First-principles data

Within DFT (PBE), Cs2F6PbSr (space group #225) (remark: doubtful: the cell and its end members may not have kept one structure) is found to have a mixing energy relative to CsSrF3 and CsPbF3 in the Pm-3m structure of 2.736 meV atom⁻¹.